First-principles data

r2SCAN meta-GGA predicts that monoclinic Mn₂FeReO₆ in No. 14 has a mass density of 7.15 g/cm3, a signed distance to the hull of all other phases (positive above) of 101 meV per atom and an atomization energy per atom of 5.32 eV per atom.